DFT results

PBE run on ScYN2 (space group C2/m, no. 12) finished: frequency of the lowest Γ-point optical mode (negative values denote imaginary frequencies) = 85.09 cm-1
PBEsol run on hafnium mononitride (HfN) (space group P6_3/mmc, no. 194), neutral N monovacancy, hafnium-rich, 36 atoms/cell finished: formation energy E_f = -0.11 eV
PBEsol+D3(BJ) run on Na2SeO4 (space group Fddd) (remark: doubtful: it includes the strain energy of another functional's geometry) finished: heat of formation = -1.46 eV atom⁻¹ [lab value: formation enthalpy -254 kcal/mol (298 K)]
SevenNet-l3i5 (machine-learned potential) run on SnGe4Te5 (space group Cm, no. 8) finished: modulus of rigidity (Hill average) = 13.08 GPa, isotropic Young's modulus in the Voigt–Reuss–Hill (VRH) scheme = 34.16 GPa, Poisson's ratio νH in the Hill approximation = 0.306, longitudinal acoustic velocity (polycrystalline average) = 2.813 km s⁻¹, shear sound speed (polycrystalline) = 1.488 km s⁻¹, θD from elastic constants = 160.4 K
rev-vdW-DF2 run on BN (space group P-6m2), sheet, 4 layers (remark: doubtful) finished: E_vac − E_VBM = 6.04 eV
r2SCAN run on Sn3Si4Ge (space group Cm, no. 8) finished: crystal density = 4.388 g cm⁻³, mean nearest-neighbour distance = 2.486 Å, unit-cell edge length a = 15.56 Å, lattice parameter b = 4.118 Å, c-axis lattice parameter = 7.192 Å, ∠(a, c) of the conventional cell = 117.3 degrees
r2SCAN+D3(BJ) run on CaH2O2 (space group P-3m1, no. 164), 2D sheet, 3-layer-thick film finished: thickness d from the bottommost to the topmost atom = 13.79 Å, average spacing between neighboring layers = 4.784 Å
PBE run on Ga3InAs4 (space group Amm2, no. 38) finished: mean atomic volume = 25.3 Å^3/atom
PBE run on GaAl2As2P (space group Cm), (010) surface, 6.0 Å film finished: surface energy per unit area = 0.77 J/m^2
PBEsol run on InGaAl2P4 (space group Pm) finished: calculated largest eigenvalue gap in the neighborhood of the Fermi level = 1.260 eV, calculated HOMO-LUMO gap = 1.260 eV
PBEsol run on CuPt-ordered In2SbAs(11-20) slab (space group R3m, no. 160), film thickness 8.9 Å finished: E_vac − E_VBM = 4.74 eV
LDA run on rock-salt cadmium telluride(110) slab (space group Fm-3m, no. 225), film thickness 10.7 Å (remark: doubtful: it includes the strain energy of another functional's geometry) finished: surface energy per unit area = 0.54 J/m^2
HSE06@PBE run on Mo3S5Se (space group Cm, no. 8) finished: calculated minimum direct energy gap = 1.962 eV
PBE run on Ti3TaSi4 (space group Pmmm, no. 47), neutral Ti monovacancy (site 1 of 3), 32-atom supercell, referenced to the pure elements finished: formation energy E_f = 1.99 eV
revTPSS run on Zn2SSe(11-20) slab (space group P3m1, no. 156), film thickness 7.8 Å finished: E_vac − E_CBM = 3.36 eV
optB88-vdW run on Y2InSc5N8 (space group Pm, no. 6) finished: hole conductivity effective mass (directional harmonic mean) = 0.446 m_0